Calculated properties

Task: estimate the PET-OMat-S (machine-learned potential) result for Rh2PtTi4 (space group R-3m).
Answer: elastic constant C44 12.84 GPa, highest zone-centre vibration of the computed cell 247.5 cm⁻¹, Poisson's ratio (Hill average) 0.417, longitudinal speed of sound in a polycrystal 4.777 km/s, transverse speed of sound in a polycrystal 1.798 km/s and elastic Debye temperature 238.9 K

Q: What does EAM (force field) give for Ag4PtAu (space group P-3m1) (SL with (m, n) = (1, 1))?
A: The elastic constant C44 is 29.49 GPa, the Poisson's ratio (Hill average) is 0.365, the longitudinal speed of sound in a polycrystal is 3.576 km/s, the transverse speed of sound in a polycrystal is 1.646 km/s and the elastic Debye temperature is 217.7 K.